First-principles data

Crystal & Symmetry & System & Method & Remark & Result \\
\hline
Si₀.₅Ge₀.₅(100)-(2×1):H surface (one H on each dimer atom) with 19.6 O per nm² then adsorbed & - & removal of one surface atom as GeO(g), 1.23 nm² cell & rev-vdW-DF2//r2SCAN+rVV10 & not checked against measurements; a rebuilt layer, which a real surface needn't reach; an upper bound; one random arrangement of the alloy & removal energy at the easiest site found, with any ligands taken from the surface 4.32 eV \\
gas-phase conversion of SnCl₄ to Sn(OOH)Cl₃ via protonolysis by H₂O₂ with release of HCl & - & - & ωB97M-V//ωB97X-D3(BJ) & this method missed its lab check on activation energies & enthalpy of activation at 298 K (singlet pathway, from separated reactants) 63.9 kJ mol⁻¹ \\
hydroxylated monoclinic ZrO2(001), with 7.5 bridging OH per nm² & - & reaction O-Zr(C5H5)(NMe2)2* + H2O → O-Zr(C5H5)(NMe2)(OH)* + HNMe2 (co-reactant's ligand exchange; following O-H* + ZrCp(NMe2)3 → O-Zr(C5H5)(NMe2)2* + HNMe2; the grafted Zr is bonded to two O and one OH of the surface), 1.07 nm² cell & transition-state theory on rev-vdW-DF2//r2SCAN+rVV10 & r2SCAN+rVV10 missed its lab check on barriers; a higher saddle may lie on the way; the barrier may be largely the molecule's release from another site & log_10 k(300 °C) for barrier crossing by the adsorbed reactant (k in s⁻¹) 5.4; log_10 k(400 °C) for barrier crossing by the adsorbed reactant (k in s⁻¹) 6.5 \\
bare Pt(111) & - & ordered monolayer of the alcohol C18H38O (R-OH → RO* + ½ H2, R = octadecyl), 4.28 molecules per nm², 2 per cell & rev-vdW-DF2 & not checked against measurements & reaction energy per molecule relative to the uncoated surface and gas-phase molecules (negative = favorable) -1.06 eV; grafting energy per unit area from the vapour onto the ungrafted surface (negative = favourable) -4.5 eV/nm²; work function of the bare surface 5.99 eV \\
clean Ni(111) & - & ordered monolayer of the phosphonic acid C18H39O3P (R-PO(OH)2 → RPO3H* + ½ H2, R = octadecyl), 4.81 molecules per nm², 1 per cell & BEEF-vdW on rev-vdW-DF2 geometries & this kind of calculation missed its lab check; such changes were mostly too negative & work function change upon coating -1.20 eV \\
zirconium nitride & Fm3̄m, cubic & in biaxial tension in (100), equal strains in the plane, free along its normal & PBEsol & not checked against measurements; in r2SCAN an instability sets in before the peak & ideal biaxial tensile strength σ_id (first peak in true stress) 36.4 GPa; biaxial engineering strain at peak stress 14 % \\
B1 magnesium oxide & - & Al-B pair (AlMg–BMg), charge +2, Cs symmetry & r²SCAN & - & mean B–O distance over 3 neighbors of the defect B atom in a 78-site cell with one k-point 1.407 Å; mean Al–O distance over 4 neighbors of the defect Al atom in a 78-site cell with one k-point 1.948 Å; net spin magnetic moment 0 μ_B \\
amorphous In-Zn-O with In:Zn = 2:1 & - & H atom (of a hydroxyl; nearest O at 0.973 and 2.04 Å; its O has Zn at 1.96 Å (which has 4 O), Zn at 1.97 Å (4 O), In at 2.46 Å (5 O)) at interstitial H (charge -1; as a hydroxyl; nearest metals Zn at 2.3 Å, Zn at 2.4 Å, Zn at 2.7 Å, In at 2.7 Å and In at 3.0 Å) & r²SCAN & such values missed their lab check, which had only other elements; a learned potential made the glass; it may ionize in a larger cell; metals trap two of the electrons, and in HSE06 such forms are almost never as stable as charge +1 & ²H quadrupole coupling constant C_Q 0.268 MHz; electric field gradient asymmetry parameter 0.06 \\